Calculated properties

DFT (PBE) run on ZrGe (#194) finished: density of states within about 0.2 eV of the Fermi level = 0.352 states/eV per atom, mean Fermi velocity = 4.486 10⁵ m/s